DFT results

1. beta-Si3N4, v_N–Mg_Si pair, charge -2, spin 1/2, on the N site with 3 Si at a mean 1.73 Å, about Cs symmetry, nucleus: N with 3 Si at 1.72 to 1.77 Å, 3.59 Å from the atom with the most spin, mean of 2 alike: PBEsol on HSE06 geometries isotropic ¹⁴N hyperfine coupling a 10.8 MHz, axial ¹⁴N hyperfine coupling b (A∥ = a + 2b) 0.84 MHz, quadrupole coupling eQVzz/h of ¹⁴N -2.13 MHz, net spin on the atom (in its Voronoi cell) 0.018 electrons
2. wurtzite GaN [P63mc], Fe on Ga's site next to a vacancy of Ga, charge -2, spin 3, about C1 symmetry, nucleus: N with 1 Fe at 1.84 Å and 2 Ga at 1.86 to 1.87 Å, 1.84 Å from the atom with the most spin: DD-PBE0 on HSE06 geometries isotropic ¹⁴N hyperfine coupling a 5.74 MHz, axial ¹⁴N hyperfine coupling b (A∥ = a + 2b) 1.23 MHz, net spin on the atom (in its Voronoi cell) 0.361 electrons